Simulation summary

| Formula | Space group | Case | Theory | Result | observed |
|---|---|---|---|---|---|
| Ga3 In1 S2 Se2 | P3m1 | start: r²SCAN | G0W0@r2SCAN | minimum direct G0W0 band gap (r2SCAN starting point) 2.09 eV; difference between the direct and fundamental band gaps (G0W0 from r2SCAN) 0.00 eV | - |
| C1 Ca2 | Pnma | - | r²SCAN | net spin moment 0.00 μ_B/atom | - |
| CaNi2Si2 | I4/mmm | - | r²SCAN | negative of the ratio of the real to the imaginary part of the permittivity at 633 nm 0.88; reflectance at 633 nm 71 %; polarization contrast in reflectance at 633 nm 1 points | - |
| zinc bromide (ZnBr2) | P3121 | temperature: 300 | r²SCAN | lattice contribution to the thermal conductivity at room temperature, maximized over direction (Boltzmann equation, r2SCAN functional) 0.57 W m⁻¹ K⁻¹; lattice thermal conductivity along the least conductive direction at room temperature (BTE, r2SCAN) 0.27 W m⁻¹ K⁻¹; max-to-min anisotropy ratio of the phonon thermal conductivity at room temperature from r²SCAN BTE calculations 2.09; mean κ_lat at room temperature with no phonon–isotope scattering (r2SCAN phonon BTE) 0.37 W m⁻¹ K⁻¹; r2SCAN Boltzmann-equation mean phonon linewidth relative to frequency at room temperature 6.4 %; coherence fraction κC/(κP + κC) at room temperature from r2SCAN BTE calculations 38 % | - |
| Ba1 Br2 Cl4 | I4/mmm | - | r²SCAN | static relative permittivity 14.2 | - |
| Be6 Li1 P6 Sc2 | P-31m | - | r²SCAN | net spin moment 0.00 μ_B/atom | - |
| Br1 I1 Tl1 | I4/mmm | - | r2SCAN+rVV10, from the optical spectrum | intraband plasma frequency 4.54 eV | - |
| Ac2 Ag1 Ga7 | P-4m2 | - | PBEsol with the coupling to phonons | Sommerfeld coefficient 6.64 mJ/(mol K²) | - |
| Se1 Te1 Zn2 | R3m | - | r2SCAN+rVV10 | calculated density 5.55 g/cc; energy relative to competing phases 31 meV per atom; cohesive energy per atom 2.79 eV per atom | - |
| Sn1 Yb1 Zn1 | P63mc | - | r²SCAN | intraband plasma energy at the r2SCAN level 2.26 eV; r2SCAN square-wire resistivity ρ (w = 8 nm, T = 300 K) 45.6 μΩ-cm; r2SCAN electron-phonon resistivity at 77 K in the Ziman approximation 3.43 μΩ-cm; temperature coefficient of the phonon-limited resistivity at room temperature in r2SCAN 0.349 % per K; τ_Drude (300 K, r2SCAN) 53.2 fs; resistivity ratio of the least conductive to the most conductive direction at the r2SCAN level 2.38 | - |
| Ca1 P2 Si1 | I-42d | - | DD-r2SCANH | DD-r2SCANH minimum direct gap minus fundamental gap 0.12 eV | - |
| w-BN | P63mc | - | r2SCAN+D4 | static relative permittivity 6.8 | BN (phase not stated): static permittivity = 7.1 |